Calculated properties

| Compound | Symmetry | Functional | Largest atomic moment [μB] | Magnetisation [T] | Lead of parallel spins over the best other order [meV per magnetic atom] |
|---|---|---|---|---|---|
| orthorhombic Rb2AgO2 | Immm | DFT-r2SCAN | 0.32 | 0.00 | -17 |
| monoclinic NaHfVSe4 | Cm | r2SCAN+rVV10 | 1.81 | 0.00 | -4 |
| tetragonal Rb2MgNiCl6 | P4/mmm | r2SCAN+rVV10 | 1.55 | 0.00 | -174 |
| triclinic Cs4MnS5 | P-1 | DFT-r2SCAN | 4.10 | 0.00 | -141 |